{"compound": "La2Rh2Pd4B", "space_group": "P4/mmm", "method": "r²SCAN", "interband ε_2 averaged over 800–2500 nm": 9.9}
{"compound": "Pd2Cu5Zn", "space_group": "Pbam", "method": "r²SCAN", "interband ε_2 averaged over 800–2500 nm": 39}
{"compound": "ZrNiGa", "space_group": "P-62m", "method": "r²SCAN", "interband ε_2 averaged over 800–2500 nm": 26}
{"compound": "LaRhGe", "space_group": "P2_1/c", "method": "r²SCAN", "interband ε_2 averaged over 800–2500 nm": 27}
{"compound": "Hf3CuZn2", "space_group": "P4/mmm", "method": "r²SCAN", "interband ε_2 averaged over 800–2500 nm": 30}
{"compound": "ErOsB4", "space_group": "Pbam", "method": "r²SCAN", "interband ε_2 averaged over 800–2500 nm": 20}
{"compound": "Sc3Hf2Sb3", "space_group": "P6_3/mcm", "method": "r²SCAN", "interband ε_2 averaged over 800–2500 nm": 28}
{"compound": "V6WMn2", "space_group": "C2/m", "method": "r²SCAN", "interband ε_2 averaged over 800–2500 nm": 47}
{"compound": "CaY2CBi", "space_group": "P4/mmm", "method": "r²SCAN", "interband ε_2 averaged over 800–2500 nm": 12}
{"compound": "Mg2ZrZn", "space_group": "P4mm", "method": "r²SCAN", "interband ε_2 averaged over 800–2500 nm": 35}
{"compound": "Nd3Ag4Sn4", "space_group": "Immm", "method": "r²SCAN", "interband ε_2 averaged over 800–2500 nm": 21}
{"compound": "CePrN2", "space_group": "R-3m", "method": "r²SCAN", "interband ε_2 averaged over 800–2500 nm": 9.7}
{"compound": "LiLa2Ir4Ge3", "space_group": "P-4m2", "method": "r²SCAN", "interband ε_2 averaged over 800–2500 nm": 26}
{"compound": "Ti4Au2CN", "space_group": "P-3m1", "method": "r²SCAN", "interband ε_2 averaged over 800–2500 nm": 48}
{"compound": "ZrPt", "space_group": "Pm-3m", "method": "r²SCAN", "interband ε_2 averaged over 800–2500 nm": 29}
{"compound": "Y2Si3", "space_group": "Imm2", "method": "r²SCAN", "interband ε_2 averaged over 800–2500 nm": 28}